First-principles data

layered hexagonal GaN doped with 8.33 cat% In, held flat, εxx = εyy = 0% referred to the wurtzite phase's (0001) plane, one SQS realization, Ga44In4N48; r2SCAN (remark: not checked against measurements); relative energy with respect to the wurtzite film: 558.1 meV per formula unit
layered hexagonal GaN alloyed with Mg and Si (16.7% and 16.7% of the cation sublattice, respectively), flat layers imposed, εxx = εyy = 0% referred to the wurtzite phase's (0001) plane, one SQS realization, Ga32Mg8Si8N48; LDA (remark: not checked against measurements); relative energy with respect to the wurtzite film: 517.2 meV per formula unit
layered hexagonal GaN alloyed with Mg and Ti (16.7% and 16.7% of the cation sublattice, respectively), flat layers imposed, εxx = εyy = 0% referred to the wurtzite phase's (0001) plane, one SQS realization, Ga32Mg8Ti8N48; HSE06 on r²SCAN+rVV10 geometries (remark: not checked against measurements); relative energy with respect to the wurtzite film: 382.1 meV per formula unit
layered hexagonal AlN alloyed with Ca and Zr (8.33% and 8.33% of the cation sublattice, respectively), flat layers imposed, εxx = εyy = +1% referred to the wurtzite phase's (0001) plane, one SQS realization, Al40Ca4Zr4N48; LDA (remark: not checked against measurements); relative energy with respect to the wurtzite film: 256.6 meV per formula unit
layered hexagonal ZnO doped with 25 cat% Be, held flat, εxx = εyy = +2% referred to the wurtzite phase's (0001) plane, one SQS realization, Zn36Be12O48; r²SCAN+rVV10 (remark: not checked against measurements); relative energy with respect to the wurtzite film: 179.9 meV per formula unit
layered hexagonal GaN alloyed with Mg and Si (8.33% and 8.33% of the cation sublattice, respectively), flat layers imposed, εxx = εyy = +2% referred to the wurtzite phase's (0001) plane, one SQS realization, Ga40Mg4Si4N48; LDA (remark: not checked against measurements); relative energy with respect to the wurtzite film: 435.7 meV per formula unit
layered hexagonal AlN alloyed with Mg and Hf (16.7% and 16.7% of the cation sublattice, respectively), flat layers imposed, εxx = εyy = +1% referred to the wurtzite phase's (0001) plane, one SQS realization, Al32Mg8Hf8N48; HSE06 on r²SCAN+rVV10 geometries (remark: not checked against measurements); relative energy with respect to the wurtzite film: 195.0 meV per formula unit
layered hexagonal AlN alloyed with Ca and Ti (8.33% and 8.33% of the cation sublattice, respectively), flat layers imposed, εxx = εyy = -1% referred to the wurtzite phase's (0001) plane, one SQS realization, Al40Ca4Ti4N48; r2SCAN (remark: not checked against measurements); relative energy with respect to the wurtzite film: 447.5 meV per formula unit